crystal, symmetry, system, method, remark, "change in relaxed work of separation per C atom (bulk-to-surface segregation energy, negative if embrittling) [eV]", relative change in relaxed work of separation with respect to the pure crystal [%], Griffith work of fracture after relaxation (both fracture surfaces together) [J/m2]
MoSi₂, I4/mmm, "cleavage through a sheet of interstitial C in the (001) plane, C11b structure, 2.44 C per nm² or 1 per 4 primitive cells of the plane, charge-neutral cell, cleaved between atomic planes 1.33 Å apart, Si-terminated on both sides", r²SCAN+rVV10 on r²SCAN geometries, not checked against measurements, -3.92, -28.0, 3.94